{"formula": "VOCl₃/α-cristobalite SiO₂(101), single-silanol density 4.9 nm⁻²", "case": "molecular adsorption, coverage 0.61 nm⁻²", "xc": "r²SCAN+rVV10", "shortest bond from adsorbate V to surface O [Å]": 2.25, "shortest hydrogen bond (O-H···O, from the surface's H to the acceptor) [Å]": 2.11, "largest change in V-Cl bond length on adsorption [Å]": 0.081, "largest change in V-O bond length on adsorption [Å]": 0.009}